Simulation summary

| Compound | Symmetry | System | Functional | Remark | Result |
|---|---|---|---|---|---|
| Al<sub>2</sub>In<sub>2</sub>AsSb<sub>3</sub> | Amm2 | - | PBEsol | - | bulk modulus 51 GPa |
| Ba<sub>3</sub>BAsO<sub>3</sub> | P6<sub>3</sub>/mmc | neutral Cu at an interstitial site, periodic cell with 32 atoms | PBE0 | doubtful | net spin moment of the cell 0.333 μB; largest spin moment on one atom 0.014 μB |
| MgHgSeTe | R3m | - | PBEsol | - | shear modulus (Hill average) 12.75 GPa; Young's modulus (Hill average) 34.78 GPa; elastic constant C11 65.40 GPa; elastic constant C12 35.03 GPa; elastic constant C13 29.38 GPa; elastic constant C33 66.33 GPa |
| GeSe<sub>2</sub> | - | neutral Se-on-Ge antisite defect in a sheet, supercell size: 36 atoms, chemical potential limit: Se-rich | PBE+D3(BJ) | doubtful: it includes the strain energy of another functional's geometry | formation energy 1.79 eV |
| YSc<sub>2</sub>AlN<sub>4</sub> | C2 | Ge-for-Al substitution (site 2 of 2), dopant: Ge, 25% | PBEsol | - | lattice constant a 6.311 Å; lattice constant b 12.65 Å; lattice constant c 5.537 Å; mean distance from the doped site to its 6 nearest neighbours 2.172 Å; change in volume per atom 0.010 % |
| BeGeAs<sub>2</sub>(11-20) surface | P3m1 | t<sub>film</sub> = 3.8 Å | PET-MAD-S 1.6 (machine-learned potential) | - | surface energy 0.63 J/m2 |
| cubic BAs(110) surface | - | t<sub>film</sub> = 5.1 Å | SevenNet-l3i5 (machine-learned potential) | - | surface energy 1.14 J/m2 |
| CaMgSi(010) surface | Pnma | t<sub>film</sub> = 11.0 Å | r²SCAN | - | electron affinity 3.17 eV |
| Al<sub>2</sub>NP(11-20) surface | P3m1 | t<sub>film</sub> = 5.2 Å | LDA | - | electron affinity 4.18 eV |
| lonsdaleite (C) | P6<sub>3</sub>/mmc | (0001) surface, 18.7 Å thick hydrogen-passivated film | LAK | - | electron affinity 0.52 eV |
| TaNbN(100) surface | P4/nmm | t<sub>film</sub> = 7.8 Å | PBE+rVV10L | - | density of states within about 0.2 eV of the Fermi level 0.751 states/eV per atom |
| K<sub>5</sub>NaAu<sub>2</sub>O<sub>2</sub> | I4/mmm | - | PBEsol | - | electron effective mass 0.35 m_e |
| GeSiO<sub>4</sub>(100) surface | Pmn2<sub>1</sub> | t<sub>film</sub> = 4.2 Å | HSE06@PBE | - | electron affinity 6.64 eV |
| GaBNP | R3m | (11-20) surface, 8.0 Å film | PBE | - | electron affinity 4.33 eV |
| Fe<sub>2</sub>Ni<sub>3</sub>(100) surface | C2/m | t<sub>film</sub> = 10.7 Å | PBEsol | - | surface energy 2.72 J/m2 |
| Pd | Fm-3m | neutral monovacancy, periodic cell with 27 atoms | PBEsol | doubtful | density of states within about 0.4 eV of the Fermi level 1.642 states/eV per atom |